At the rev-vdW-DF2 level, atomic Si adsorbed on Si-terminated Mo3Si(110) precovered with 17.7 F per nm² (periodic surface cell of 1.35 square nanometres) (remark: the surface itself rearranges; the layer rearranges into a higher form than its reference, and a lower one may exist; an adsorbed state may be short-lived) shows a minimum Si-Si bond length between adsorbate and surface of 2.36 angstrom and a nearest surface Mo distance from adsorbate Si of 2.44 angstrom.
According to DFT-HSE06, Ga on Ge's site next to interstitial H in diamond-cubic Ge (Fd-3m) (in its lowest form at each charge) has a lowest eigenvalue of the elastic dipole tensor in charge state 0 (positive for lattice expansion) of 4.2 eV, an intermediate eigenvalue of the elastic dipole tensor in charge state 0 (positive for lattice expansion) of 4.2 eV and a largest eigenvalue of the defect force-dipole tensor at charge 0 (positive when the defect expands the lattice) of 7.2 eV.
According to LAK ΔSCF on r²SCAN geometries, a Zn atom (neighbours O at 1.90, 1.93, 1.95 and 1.98 Å; nearest metal Zn at 2.87 Å) in non-crystalline In–Ga–Zn oxide with [In]:[Ga]:[Zn] = 2:1:3 (non-defective cell, melt-quench realization 7) (remark: not checked against measurements; a learned potential made the glass) has a Zn 2p core-level shift (CLS) from the mean Zn binding energy in the pristine film of -0.04 eV.
According to HSEsol, the (Lu_Hf + Sn_Hf) complex in m-hafnium(IV) oxide (minimum-energy configuration at every charge state) (remark: not checked against measurements) has an algebraically smallest eigenvalue of Pij, the elastic dipole tensor, in the -1 charge state with EF at the valence-band edge (positive if the crystal expands) of 3.4 eV, a middle principal elastic dipole moment at charge -1, Fermi level at VBM (sign convention: positive expands the crystal) of 7.0 eV and a largest principal value of the elastic dipole tensor in charge state -1 with the Fermi level at the VBM (positive for lattice expansion) of 13.4 eV.
According to rev-vdW-DF2, an ordered monolayer of the thiol C10H5F17S (R-SH → RS* + H*, R = 1H,1H,2H,2H-perfluorodecyl, H* on a surface anion) on adsorbate-free rutile-type GeO2(110) (surface density 2.24 molecules per nm², 2 in each cell) (remark: sensitive to the slab's thickness) has a N_gauche in the tails of 0 per cell, an average number of bonds to the surface of 1 per molecule and an avg. bond length, adsorbate S to substrate Ge of 2.31 angstrom.
According to optB88-vdW//rev-vdW-DF2, the Ir(CH2CHCH)* → Ir* + CH2CHCH* step on an IrAl(110) surface terminated by both Al and Ir and precovered with 5.9 Al(CH3) per nm² (periodic surface cell of 1.02 square nanometres) (remark: the same calculation in rev-vdW-DF2 missed its lab check on clean surfaces' barriers; the saddle is mainly another motion than the bond's breaking) has a transition-state energy relative to the separately adsorbed products of 1.06 eV.
At the DFT-r2SCAN level, a Ga atom (with a share of the trapped electrons; neighbours O at 1.87, 1.88 and 1.96 Å; nearest metal Zn at 2.49 Å; 1.74 Å from the defect) at an O vacancy (charge 0; the missing O was bonded to 2 In, 1 Ga and 1 Zn; nearest metals Zn at 1.7 Å, Ga at 1.7 Å, In at 2.4 Å, In at 2.4 Å and Ga at 3.3 Å) in non-crystalline In–Ga–Zn oxide with [In]:[Ga]:[Zn] = 4:1:1 (remark: not checked against measurements; a learned potential made the glass; with the core hole its sign may differ) shows a Ga 1s binding energy shift in the initial-state approximation, relative to the Ga mean in the pristine film of 0.11 eV and a Ga 1s binding energy shift in the initial-state approximation, relative to the same atom without the defect of 0.17 eV.
According to optB86b-vdW on r²SCAN geometries, Cr solute in elemental tantalum (P42/mnm) (remark: the same calculation in r2SCAN missed its lab check) has an equilibrium interstitial diffusion activation energy Q, measured from its lowest-energy site of 3.49 eV.
According to HSE06 on r²SCAN+rVV10 geometries, ZnO:Na,B (4.17 and 4.17 cat%, respectively), layered hexagonal structure with the layers fixed flat (zero stress, one Zn44Na2B2O48 special quasirandom structure (SQS)) (remark: not checked against measurements) has a ΔE_VBM with respect to the wurtzite phase (aligned at anion sites) of -0.10 eV and a ΔEc relative to wurtzite (anion-aligned) of -0.01 eV.
At the DFT-r2SCAN level, a Zn atom (bonded to 5 O; to 4 O without the defect; 3.55 Å from the defect) at an O vacancy (charge +2; the missing O was bonded to 2 Ga and 2 Zn; nearest metals Zn at 2.1 Å, Ga at 2.2 Å, Ga at 2.5 Å, Zn at 2.6 Å and Zn at 3.1 Å) in amorphous Ga-Zn-O with Ga:Zn = 1:2 (remark: such values missed their lab check; a learned potential made the glass; includes a lasting rearrangement of the glass) shows a ⁶⁷Zn quadrupolar coupling constant C_Q of 23.7 MHz and an EFG asymmetry parameter η of 0.76.
At the DD-PBE0 on HSE06 geometries level, the (La_Hf + Vac_O) complex in hafnium zirconate (Pc) (polar orthorhombic phase, Hf and Zr in alternate (001) planes, charge +2, spin 1/2, on the O site with 2 Hf and 1 Zr at a mean 2.11 Å, about C1 symmetry, nucleus: Zr with 7 O at 2.05 to 2.23 Å, 3.16 Å from the atom with the most spin) (remark: the defect's images may have set the spin's place; the isotropic part is numerically unsure by about 3 MHz; the isotropic part lacks core polarization) shows an isotropic ⁹¹Zr HFCC of 3.37 MHz.
At the RPBE//r²SCAN+rVV10 level, the reaction C2H5* → C2H5(g) (desorption of a radical) at a surface Ga atom on GaP (001) (2x4 mixed-dimer reconstruction, otherwise clean) (one P neighbor left uncapped, A_cell = 2.36 nm²) (remark: not checked against measurements) shows an energy cost of desorption of 0.86 eV.
According to PBEsol ΔSCF on r²SCAN+rVV10 geometries, a C atom (in CH4AlO; bonded to 3 H and Al) of the adsorbed product of the step O-AlMe2* + H2O → O-AlMe(OH)* + CH4 (earlier: AlMe3 monomer binds at O-H and loses Me as CH4) on (0001)-oriented hexagonal La2O3 with a hydroxylated surface carrying 10.0 OH sites per nm² (at a coverage of 0.83/nm²) (remark: not checked against measurements; one of several forms of this termination; the surface is metastable, as it has a lower form; the product may have lower forms; a little less sure, as it converged slowly) has a ΔBE(C 1s) vs. C bonded to 3 H and Al in AlMe3(g) of -1.70 eV.
At the LAK ΔSCF on r²SCAN geometries level, an O atom (neighbours In at 2.07 Å (which has 5 O), In at 2.14 Å (5 O), In at 2.17 Å (6 O), In at 2.64 Å (6 O); 2.57 Å from the defect) at an O vacancy with one H 2.8 Å away (charge -1; as H on metal; the missing O was bonded to 3 In; the metals nearest to the vacant site are In at 1.5 Å, In at 1.9 Å, In at 2.3 Å, In at 2.8 Å and In at 3.4 Å) in amorphous In-Zn-O with In:Zn = 5:1 (remark: not checked against measurements; a learned potential made the glass; metals trap two of the electrons, and in HSE06 such forms are almost never as stable as charge +1; without the cell's charged background, about 0.2 eV higher per unit of positive charge) shows an O 1s core-level shift (CLS) from the mean O binding energy in the pristine film of -0.32 eV.
At the DFT-PBEsol level, a kink in a ledge lying along [1-10] on the (110) surface plane of elemental rhodium (Fm-3m) (non-reconstructed (15 17 -3) vicinal model, 8.0 Å between kinks, 10.1 Å terraces) (remark: the same calculation in r2SCAN+rVV10 missed its lab check; not converged with the slab's thickness or the k-mesh) shows an average distance between independent, thermally generated kinks as estimated at 25 °C of 9600 nm, an average distance between independent, thermally generated kinks as estimated at 200 °C of 150 nm and an average distance between independent, thermally generated kinks as estimated at 400 °C of 19 nm.
At the r²SCAN+rVV10 level, the reaction Si-O + CH3OH → Si-OCH3 + H-O of one molecule with one Si-O bond in Si30C10O55H30 model of organosilicate glass (SiCOH) with a methyl-to-silicon ratio of 1:3 (avg. over 3 typical bond sites) (remark: this method missed its lab check on reaction energies; the glass is a bond-switching model) shows a net reaction energy E_rxn (reference: molecule in vacuum and empty glass matrix, negative values favorable) of 0.35 eV.